triclinic SnRu6Mo12Se24 (P-1) / r²SCAN+rVV10 / E_f: -0.60 eV atom⁻¹
Ba2Rh5B4 (Fmmm) / r2SCAN meta-GGA / calculated Eg: 0.00 eV